1. second intermediate along the pathway by which H₃PO₄ breaks the Ga–As bond of GaCl₂(H₂O)-AsH₂ (a cluster representing GaAs) in water, 3 further explicit waters, etchant at 1 mol/L, a path on which the metal first binds the new group; at this point: with the bond whole and a new group other than water on the metal: B3LYP-D4/C-PCM Ga–As distance to the leaving group 2.456 Å